Calculated properties

PtSe4Ti [P2/m] | rVV10 | average Pt-site bond length (6 nearest neighbors) 2.581 Å
PdPtSe2Te2 [P2/m] | GGA-PBEsol | average Pt-site bond length (6 nearest neighbors) 2.583 Å
Cu2O6PtW [R-3], at the lattice parameters of Cu2NiWO6 | GGA-PBEsol | average Pt-site bond length (6 nearest neighbors) 1.995 Å
MoPtS3Se [Pm] | r²SCAN+rVV10 | average Pt-site bond length (6 nearest neighbors) 2.432 Å